r²SCAN gives the (110) surface of RuO2 [C2/m] (9.0 Å film) a work function of 4.68 eV. Measurements on RuO2 (P42/mnm) find a work function of 4.9 eV. GGA-PBEsol predicts that a neutral vacant oxygen site (Va_O) (next to 1 Co and 2 Mn) in a sheet of Mn₂CoO₆ (27-atom supercell) (remark: not the ground state; doubtful) has a work function of 7.09 eV. GGA-PBEsol predicts that a Sr₂Au₃Ga₆(101̄0) slab [P6̄2m, hexagonal] (13.6 Å slab) has a work function of 3.47 eV. LDA gives a CaRhIrSn₂(100) slab [P4/nmm, tetragonal] (8.8 Å slab) a work function of 4.30 eV.